Simulation summary

Within r²SCAN+rVV10, an unsupported (001) nanosheet comprising 8 cationic layers of orthorhombic Pca21-ZrO2 ([001] polar axis, 1×2 in-plane supercell, 1 extra O²⁻ on the positive surface and 1 missing from the negative surface per 53 Å²) (remark: not checked against measurements) is found to have an expansion (+) or contraction (−) of the 1–2 cation layer spacing relative to bulk (numbering starts at the face the polarization points toward) of 1.2 %, an expansion (+) or contraction (−) of the 2–3 cation layer spacing relative to bulk (numbering starts at the face the polarization points toward) of -1.2 %, an expansion (+) or contraction (−) of the 5–6 cation layer spacing relative to bulk (numbering starts at the face the polarization points toward) of -0.1 % and an expansion (+) or contraction (−) of the 6–7 cation layer spacing relative to bulk (numbering starts at the face the polarization points toward) of 0.5 %.
an unsupported 8-cation-layer Hf0.5Zr0.5O2 (101) slab cleaved from the centrosymmetric orthorhombic Pbcn phase (Miller indices referred to a 4.9 × 5.7 × 5.2 Å cell, alternating Hf and Zr planes, 2 H2O adsorbed per 41 Å² cell on each surface) was studied in r²SCAN+rVV10 (remark: not checked against measurements; it may have no barrier to the lower form; sensitive to the arrangement of H; only metastable), where its cation interlayer relaxation Δd_1,2 vs. bulk (counted from the higher-E_vac surface) equals -11.2 %, its cation interlayer relaxation Δd_2,3 vs. bulk (counted from the higher-E_vac surface) equals 6.1 %, its cation interlayer relaxation Δd_3,4 vs. bulk (counted from the higher-E_vac surface) equals -2.7 %, its cation interlayer relaxation Δd_4,5 vs. bulk (counted from the higher-E_vac surface) equals 0.9 %, its cation interlayer relaxation Δd_5,6 vs. bulk (counted from the higher-E_vac surface) equals -2.0 % and its cation interlayer relaxation Δd_6,7 vs. bulk (counted from the higher-E_vac surface) equals 4.6 %.
Within r²SCAN+rVV10, free-standing wz-ZnO(0001) (bulk space group P6_3mc, thickness of 7 cation layers) (OH⁻/H⁺ adsorbed on the positive/negative polar surface, 2 of each per 2×2 supercell of area 36 Å²) (remark: not checked against measurements) is found to have an expansion (+) or contraction (−) of the 1–2 cation layer spacing relative to bulk (numbering starts at the face the polarization points toward) of 0.9 %, an expansion (+) or contraction (−) of the 2–3 cation layer spacing relative to bulk (numbering starts at the face the polarization points toward) of 0.1 %, an expansion (+) or contraction (−) of the 3–4 cation layer spacing relative to bulk (numbering starts at the face the polarization points toward) of 0.3 %, an expansion (+) or contraction (−) of the 4–5 cation layer spacing relative to bulk (numbering starts at the face the polarization points toward) of 0.3 %, an expansion (+) or contraction (−) of the 5–6 cation layer spacing relative to bulk (numbering starts at the face the polarization points toward) of 0.3 % and an expansion (+) or contraction (−) of the 6–7 cation layer spacing relative to bulk (numbering starts at the face the polarization points toward) of 0.6 %.
an unsupported ultrathin film of rutile-phase SnO2 (P42/mnm) consisting of 6 cation planes parallel to (100) (2×1 slab, +1 O (as peroxide) per surface per 30 Å² cell) was studied in r²SCAN+rVV10 (remark: not checked against measurements), where its deviation of the cation interplanar spacing d_1,2 from its bulk value (planes indexed from the surface, averaged over the two film surfaces) equals 0.9 %, its deviation of the cation interplanar spacing d_2,3 from its bulk value (planes indexed from the surface, averaged over the two film surfaces) equals 0.1 % and its deviation of the cation interplanar spacing d_3,4 from its bulk value (planes indexed from the surface, averaged over the two film surfaces) equals 0.1 %.
an unsupported 3-cation-layer HfO2 (011) slab cleaved from the centrosymmetric orthorhombic Pbcn phase (pristine surface, indexed using lattice parameters 4.9, 5.7 and 5.2 Å) was studied in r²SCAN+rVV10 (remark: this method missed its lab check; it may have no barrier to the lower form; only metastable), where its cation interlayer relaxation Δd_1,2 vs. bulk (counted from the higher-E_vac surface) equals -10.2 % and its cation interlayer relaxation Δd_2,3 vs. bulk (counted from the higher-E_vac surface) equals -7.7 %.